{"compound": "AgAlAu2", "space_group": "P4/mmm", "method": "PBEsol", "remark": "doubtful", "mean Fermi velocity ⟨vF⟩ [10⁵ m/s]": 9.779}
{"compound": "VPd", "space_group": "P4/nmm", "method": "HISS", "remark": "doubtful", "mean Fermi velocity ⟨vF⟩ [10⁵ m/s]": 3.018}
{"compound": "Hf2InZn", "space_group": "P4/mmm", "method": "r2SCAN", "remark": "doubtful", "mean Fermi velocity ⟨vF⟩ [10⁵ m/s]": 3.123}
{"compound": "MnRhZr2", "space_group": "P4/mmm", "method": "HSE06", "mean Fermi velocity ⟨vF⟩ [10⁵ m/s]": 4.183}
{"compound": "AgAl2Co", "space_group": "P-3m1", "method": "r2SCAN-L", "remark": "doubtful", "mean Fermi velocity ⟨vF⟩ [10⁵ m/s]": 5.075}
{"compound": "Ca2PtAu", "space_group": "P4/mmm", "method": "r2SCAN", "mean Fermi velocity ⟨vF⟩ [10⁵ m/s]": 6.941}
{"compound": "CY2 electride", "space_group": "R-3m", "method": "LDA", "mean Fermi velocity ⟨vF⟩ [10⁵ m/s]": 2.353}
{"compound": "CdLi2Sb", "space_group": "Fm-3m", "method": "MS-PBEl", "remark": "doubtful", "mean Fermi velocity ⟨vF⟩ [10⁵ m/s]": 9.963}
{"compound": "Al2RhTa", "space_group": "P4/mmm", "method": "r2SCAN", "remark": "doubtful", "mean Fermi velocity ⟨vF⟩ [10⁵ m/s]": 5.497}
{"compound": "NbRuTaW", "space_group": "F-43m", "method": "HSE06", "mean Fermi velocity ⟨vF⟩ [10⁵ m/s]": 5.891}
{"compound": "SnGe", "space_group": "C2/m", "method": "PBEsol", "remark": "doubtful", "mean Fermi velocity ⟨vF⟩ [10⁵ m/s]": 8.778}
{"compound": "AgBa2", "space_group": "P-3m1", "method": "HSE06", "remark": "doubtful", "mean Fermi velocity ⟨vF⟩ [10⁵ m/s]": 3.752}
{"compound": "Y2PtAg", "space_group": "P4/mmm", "method": "HSE06", "mean Fermi velocity ⟨vF⟩ [10⁵ m/s]": 6.224}
{"compound": "AuBiSn", "space_group": "F-43m", "method": "r2SCAN", "mean Fermi velocity ⟨vF⟩ [10⁵ m/s]": 7.416}
{"compound": "Ba2CuPt", "space_group": "R3m", "method": "PBEsol", "remark": "doubtful", "mean Fermi velocity ⟨vF⟩ [10⁵ m/s]": 3.034}
{"compound": "IrPtSc2", "space_group": "P4/mmm", "method": "PBEsol", "mean Fermi velocity ⟨vF⟩ [10⁵ m/s]": 5.829}
{"compound": "Al2MoTi", "space_group": "Imm2", "method": "HSE06", "mean Fermi velocity ⟨vF⟩ [10⁵ m/s]": 3.694}
{"compound": "InIrY2", "space_group": "P4/mmm", "method": "r2SCAN", "mean Fermi velocity ⟨vF⟩ [10⁵ m/s]": 5.567}
{"compound": "IrYb", "space_group": "Pm-3m", "method": "HSEsol", "mean Fermi velocity ⟨vF⟩ [10⁵ m/s]": 3.081}
{"compound": "GeIn2", "space_group": "Fm-3m", "method": "r2SCAN", "mean Fermi velocity ⟨vF⟩ [10⁵ m/s]": 8.947}
{"compound": "MgTiZr2", "space_group": "P4/mmm", "method": "PBEsol", "remark": "doubtful", "mean Fermi velocity ⟨vF⟩ [10⁵ m/s]": 2.799}
{"compound": "delta-TiH2", "space_group": "Fm-3m", "method": "r2SCAN", "mean Fermi velocity ⟨vF⟩ [10⁵ m/s]": 1.972}
{"compound": "AsP", "space_group": "P2/m", "method": "PBEsol+D3(BJ)", "remark": "doubtful", "mean Fermi velocity ⟨vF⟩ [10⁵ m/s]": 4.906}
{"compound": "HfN", "space_group": "P6_3/mmc", "method": "vdW-DF-cx", "remark": "doubtful", "mean Fermi velocity ⟨vF⟩ [10⁵ m/s]": 5.360}